First-principles data

Formula; Space group; Method; Result
cubic TaFe2Zn; Fm-3m; r²SCAN; "interband ε2 (3 eV) 21; interband ε2 (5 eV) 8.0"
tetragonal YTi2Pd9; P4/mmm; r²SCAN; "interband ε2 (3 eV) 30; interband ε2 (5 eV) 7.4"
trigonal Sc2Pd4GaAl; P-3m1; r²SCAN; "interband ε2 (0.5 eV) 92; interband ε2 (0.75 eV) 33; interband ε2 (1 eV) 20; interband ε2 (1.25 eV) 17; interband ε2 (1.5 eV) 11; interband ε2 (2 eV) 7.2"
Ni4AuGa3; P4/mmm; r²SCAN; "interband ε2 (0.5 eV) 71; interband ε2 (0.75 eV) 38; interband ε2 (1 eV) 29; interband ε2 (1.25 eV) 22; interband ε2 (1.5 eV) 17; interband ε2 (2 eV) 13"
hexagonal V5Si3B; P63/mcm; r²SCAN; "interband ε2 (0.5 eV) 102; interband ε2 (0.75 eV) 63; interband ε2 (1 eV) 35; interband ε2 (1.25 eV) 29; interband ε2 (1.5 eV) 26; interband ε2 (2 eV) 18"
orthorhombic TaRuIrPt; Pmmm; r²SCAN; "interband ε2 (3 eV) 34; interband ε2 (5 eV) 13"
hexagonal ordered Mg1.5Cd1.5Rh; P-62m; r²SCAN; "interband ε2 (3 eV) 16; interband ε2 (5 eV) 3.6"
Ti3MoPd; Cmcm; r²SCAN; "interband ε2 (3 eV) 19; interband ε2 (5 eV) 9.4"